Computed values

## hexagonal Cd1 P1 Rb1 [P6₃/mmc]
GAM results
conduction-band effective mass: 0.05 m_0

## orthorhombic In1 S3 Sb1 [Cmc2₁]
r2SCAN+D3(BJ) results
lattice parameter a: 3.783 Å
cell parameter along the b axis: 19.02 Å
unit-cell parameter c: 6.588 Å
mass density: 4.663 g cm⁻³
mean nearest-neighbor separation: 2.583 Å
d_min(S–first shell): 2.546 Å

## rhombohedral Cs1 H2 Pt1 Rb1 [R3m]
MACE-MPA-0+D3(BJ) (machine-learned potential) results
remark: without LO-TO splitting
maximum zone-center phonon frequency (no LO-TO splitting): 2033 1/cm

## triclinic calcium pyrotantalate [P-1], keeping the Ca₂V₂O₇ lattice
r2SCAN results
lowest q = 0 optical phonon frequency ν_opt (minus sign if imaginary): 50.02 1/cm
average ε∞: 3.534
directionally averaged long-wavelength refractive index: 1.880